According to r2SCAN+rVV10, Ce-doped polar orthorhombic ZrO2 (Pca2₁) with Ce on 6.25% of cation sites ((111) film at -2% biaxial strain, one quasi-random Zr30Ce2O64 cell, single domain, axis 1 the long one and 3 along the polarization as counted from fluorite) (remark: not checked against measurements) has a piezoelectric tensor component e33 of -2.30 C m⁻², a piezoelectric tensor component e31 of -1.26 C m⁻², a piezoelectric tensor component e32 of -2.07 C m⁻², a piezoelectric tensor component e15 of -0.12 C m⁻² and a piezoelectric tensor component e24 of 0.78 C m⁻².

At the a collision-limit estimate on PBE0-D3(BJ) level, the gas-phase reaction SbH2(tBu) → SbH2 + tBu (remark: not checked against measurements) shows an upper-bound log10 k(p→∞) at 200 °C, with k in s⁻¹ of -2.1, an upper-bound log10 k(p→∞) at 300 °C, with k in s⁻¹ of 1.5 and an upper-bound log10 k(p→∞) at 400 °C, with k in s⁻¹ of 4.1.

According to optB88-vdW//rev-vdW-DF2, the reaction Ru(PhEt)(chd)* → Ru(cyclo[C(CHCH3)CHCHCHCHCH])(chd)* + H* on Ru(10-11) (PhEt: ethylbenzene, chd: 1,3-cyclohexadiene) (remark: this method puts whole depositions too far uphill) has a Δ_rE for separately adsorbed species of -3.29 eV.

According to a collision-limit estimate on CCSD(T)//PBE0-D3(BJ), the gas-phase reaction SiH3Br → SiH3 + Br (remark: not checked against measurements) has an upper-bound log10 k(p→∞) at 200 °C, with k in s⁻¹ of -25.4, an upper-bound log10 k(p→∞) at 300 °C, with k in s⁻¹ of -18.1 and an upper-bound log10 k(p→∞) at 400 °C, with k in s⁻¹ of -12.9.

At the r2SCAN-D4/SMD//B3LYP-D4 level, Ga-P bond breaking by HF(aq) in GaP modeled as a Ga(OH)2(H2O)-PH2 cluster (1 further explicit water, etchant at 1 mol/L, a path on which the metal first binds the new group) (remark: this method missed its lab check; the change with temperature is unreliable; the metal has fewer neighbors than in many solids, so may react far more easily than its film; the metal may hold too few waters; ωB97M-V's barriers on metals are below measured ones) shows a lg(k/s⁻¹) per bond from Eyring theory at 80 °C and c(etchant) = 1 mol/L of 4.8.

At the B2GP-PLYP-D3(BJ)//ωB97X-D3(BJ) level, the gas-phase dissociation HfCl3(OMe) → HfCl2(OMe) + Cl (remark: not checked against measurements) shows an energy required to break the bond at T = 0 K of 5.32 eV.

According to r2SCAN, Sb(Hf) in hafnon (hafnium silicate) (charge -1, atom: Si with 4 O at 1.61 to 1.63 Å, 3.0 Å from the defect) has a Si Bader charge q (ground state) of 3.19 e and a Bader charge difference Δq of Si (defective minus pristine crystal) of 0.00 e.

At the r2SCAN level, Sb(S) in zinc-blende ZnS shows a net atomic charge of Sb from Bader analysis, defect charge state +1 of -0.14 e and a net atomic charge of Sb from Bader analysis, defect charge state -1 of -0.57 e.

At the PBEsol on r2SCAN geometries level, the model's 24 N atoms bonded to five Ti in the electrode in a stack of monoclinic HfO2(010) between TiN(001) electrodes with 3.7 more O per nm² (remark: atoms' shifts narrowly missed their lab check; one small model of the interface) shows a mean initial-state N 1s BE shift vs. the mean BE inside the electrode of -0.53 eV, a minimum initial-state N 1s core-level shift relative to the mean line inside the electrode of -0.65 eV and a highest initial-state N 1s chemical shift referenced to the mean peak position inside the electrode of -0.40 eV.

According to HSE06 ΔSCF on r2SCAN+rVV10 geometries, a surface Al atom (bonded to 5 O, and to O of the adsorbate; 2.0 Å below the adsorbate-free surface's top heavy atom) beside intact adsorbed HCHO on amorphous Al2O3 surface at a coverage of 7.2 OH per nm² (coverage 0.90 per nm²) (remark: one small patch, and a learned potential made the glass; the surface is metastable, as it has a lower form; its calibration, in a metal, may not carry over; at best metastable, as a reacted form is lower) has an Al 2p3/2 core ionization energy (relative to the vacuum level of the surface with no adsorbate, calibrated using one experimental peak) of 79.91 eV.

At the LAK on r2SCAN geometries level, an O vacancy (charge +1; the missing O was bonded to 2 In and 1 Zn; nearest metals In at 2.0 Å, Zn at 2.1 Å, In at 2.2 Å, Ga at 3.5 Å and In at 3.5 Å) in amorphous InGaZnO_x (In/Ga/Zn molar ratio 4/2/3) (remark: not checked against measurements; a learned potential made the glass; it may ionize in a larger cell; this form is never the stable one in HSE06) shows a standard deviation of the full EPR spectrum due to In, Ga and H hyperfine splittings of 349.6 mT, a root-mean-square width of the entire electron spin resonance spectrum arising from indium, gallium and hydrogen hyperfine interactions (neglecting the nucleus that broadens it most) of 105.0 mT and a normalized participation ratio of the spin density (~170-atom cell) of 0.056.

At the LAK on r2SCAN geometries level, an O atom (bonded to 1 In and 3 Zn; 3.32 Å from the defect) at interstitial H (charge -1; as a hydroxyl; nearest metals Zn at 2.3 Å, Zn at 2.5 Å, Ga at 2.6 Å, Zn at 2.6 Å and Ga at 2.7 Å) in amorphous-phase InGaZnO4 (remark: such values missed their lab check; a learned potential made the glass; metals trap two of the electrons, and in HSE06 such forms are almost never as stable as charge +1; the sign means little, as η is near 1) shows an oxygen-17 quadrupolar coupling C_Q of -2.12 MHz.

According to r2SCAN+rVV10, Ti-site-substituted SrTiO3 in the perovskite structure (1 Hf per 4 f.u.) ((001) film clamped to the lattice of SrRuO3, space group P4, pseudocubic axes a ≤ b) (remark: not checked against measurements; functionals give different space groups; for one orientation of the dopants; the cell is polar, so this may be a frozen ferroelectric's response; omits the quantum motion that keeps real SrTiO3 non-polar; includes local shifts around the defects) has an ionic polarization calculated from formal charges of 9.4 μC/cm².

According to B2GP-PLYP-D3(BJ)//ωB97X-D3(BJ), the gas-phase dissociative ionization e⁻ + Mo(EtCp)(CO) → Mo(CO)⁺ + EtCp + 2 e⁻ (remark: not checked against measurements; spin-contaminated) has a thermodynamic energy threshold E_thr at 0 K of 10.83 eV.

At the HSE06-D3(BJ)//r2SCAN+rVV10 level, the reaction H* + H* → H2(g) (recombinative desorption) at two neighbouring rebonded atoms at a step's foot (Si-H and Ge-H) on H-covered Si(001)-2×1 with rebonded SB steps (4.73 nm² cell) (remark: not checked against measurements) shows a net reaction energy to the desorbed, separated products of 2.04 eV, a reaction energy ΔE before by-product desorption, products adsorbed of 1.97 eV and a product desorption energy of 0.07 eV.

According to rev-vdW-DF2, an ordered monolayer of the phosphonic acid C18H39O3P (R-PO(OH)2 → RPO3* + H2, R = octadecyl) on bare Cu(111) substrate (remark: not checked against measurements; a small difference, which magnifies errors) has a grafting energy per additional molecule between grafting densities of 3.64 and 4.55 nm⁻² (negative = favourable) of -3.7 eV.